Calculated properties

Crystal & Symmetry & Theory & Average of the 3 shortest interatomic distances from the Tl site [Å] \\
\hline
I$_3$TlZn & #12 & r2SCAN+rVV10 & 3.470 \\
La$_3$Sn$_2$Tl$_4$ & #12 & DFT (r2SCAN) & 2.982 \\